DFT results

| formula | space group | case | functional | average DOS within approximately ±0.4 eV of the Fermi level [states/eV per atom] | spin polarization near EF [%] | total spin magnetic moment of the cell [Bohr magnetons] | largest on-site spin moment [Bohr magnetons] |
|---|---|---|---|---|---|---|---|
| Ni4Cu5 | I4/mmm | Fe substituting for Ni, 1 in 12 | GGA-PBEsol | 0.950 | -23.91 | 5.191 | 2.834 |